First-principles data

Mg grain-boundary diffusion in fcc Rh along the Σ5 (210)[001] symmetric tilt boundary
functional: r2SCAN
remark: this method missed its lab check
segregation energy, E_seg, with respect to the most stable bulk site in Rh (negative for attraction): -0.43 eV